DFT results

Task: estimate the r2SCAN result for GaTa4Se8 (F-43m, cubic).
Answer: absorption cross section per unit volume of a small sphere in water from 400 to 700 nm 8.3 μm²/μm³ and absorption cross section per unit volume of a small sphere in water from 700 to 1350 nm 2.8 μm²/μm³

Q: What does r2SCAN give for BaPd2H4 (I41/a)?
A: The absorption cross section per unit volume of a small sphere in water from 400 to 700 nm is 28 μm²/μm³ and the absorption cross section per unit volume of a small sphere in water from 700 to 1350 nm is 11 μm²/μm³.

Q: What does r2SCAN give for Ti3Fe2Ru (P4/mmm)?
A: The absorption cross section per unit volume of a small sphere in water from 400 to 700 nm is 7.6 μm²/μm³ and the absorption cross section per unit volume of a small sphere in water from 700 to 1350 nm is 3.5 μm²/μm³.

Q: What does r2SCAN give for Ag8Zn4In (C2/m, monoclinic)?
A: The absorption cross section per unit volume of a small sphere in water from 400 to 700 nm is 17 μm²/μm³ and the absorption cross section per unit volume of a small sphere in water from 700 to 1350 nm is 1.8 μm²/μm³.

Q: What does r2SCAN+rVV10 give for BaScPt (P4/nmm, tetragonal)?
A: The absorption cross section per unit volume of a small sphere in water from 400 to 700 nm is 32 μm²/μm³ and the absorption cross section per unit volume of a small sphere in water from 700 to 1350 nm is 6.1 μm²/μm³.

Q: What does r2SCAN give for Y4AsSe3 (Cmmm)?
A: The absorption cross section per unit volume of a small sphere in water from 400 to 700 nm is 29 μm²/μm³ and the absorption cross section per unit volume of a small sphere in water from 700 to 1350 nm is 15 μm²/μm³.

Q: What does r2SCAN give for YZn11Al (C2/m, monoclinic)?
A: The absorption cross section per unit volume of a small sphere in water from 400 to 700 nm is 7.3 μm²/μm³ and the absorption cross section per unit volume of a small sphere in water from 700 to 1350 nm is 3.2 μm²/μm³.

Q: What does r2SCAN give for Zr12TiZn3 (P4/mmm, tetragonal)?
A: The absorption cross section per unit volume of a small sphere in water from 400 to 700 nm is 15 μm²/μm³ and the absorption cross section per unit volume of a small sphere in water from 700 to 1350 nm is 3.6 μm²/μm³.

Task: estimate the r2SCAN result for ScOs3B4 (Cmcm, orthorhombic).
Answer: absorption cross section per unit volume of a small sphere in water from 400 to 700 nm 6.6 μm²/μm³ and absorption cross section per unit volume of a small sphere in water from 700 to 1350 nm 2.1 μm²/μm³

Task: estimate the r2SCAN result for LiBa2Pb6 (Fm-3m, cubic).
Answer: absorption cross section per unit volume of a small sphere in water from 400 to 700 nm 13 μm²/μm³ and absorption cross section per unit volume of a small sphere in water from 700 to 1350 nm 3.7 μm²/μm³

Task: estimate the r2SCAN result for CaIn (Pm-3m, cubic).
Answer: absorption cross section per unit volume of a small sphere in water from 400 to 700 nm 24 μm²/μm³ and absorption cross section per unit volume of a small sphere in water from 700 to 1350 nm 6.0 μm²/μm³

Task: estimate the r2SCAN result for Ca3Cu3Zn (C2/m, monoclinic).
Answer: absorption cross section per unit volume of a small sphere in water from 400 to 700 nm 34 μm²/μm³ and absorption cross section per unit volume of a small sphere in water from 700 to 1350 nm 4.5 μm²/μm³

Q: What does r2SCAN give for YRhGe3 (Pmn21, orthorhombic)?
A: The absorption cross section per unit volume of a small sphere in water from 400 to 700 nm is 14 μm²/μm³ and the absorption cross section per unit volume of a small sphere in water from 700 to 1350 nm is 4.3 μm²/μm³.

Q: What does r2SCAN give for ScMg3 (Fm-3m, cubic)?
A: The absorption cross section per unit volume of a small sphere in water from 400 to 700 nm is 20 μm²/μm³ and the absorption cross section per unit volume of a small sphere in water from 700 to 1350 nm is 4.6 μm²/μm³.

Task: estimate the r2SCAN result for LaZnAl2 (Pnma).
Answer: absorption cross section per unit volume of a small sphere in water from 400 to 700 nm 14 μm²/μm³ and absorption cross section per unit volume of a small sphere in water from 700 to 1350 nm 5.8 μm²/μm³

Task: estimate the r2SCAN result for BaPd4SbAs2 (P4/mmm, tetragonal).
Answer: absorption cross section per unit volume of a small sphere in water from 400 to 700 nm 27 μm²/μm³ and absorption cross section per unit volume of a small sphere in water from 700 to 1350 nm 7.3 μm²/μm³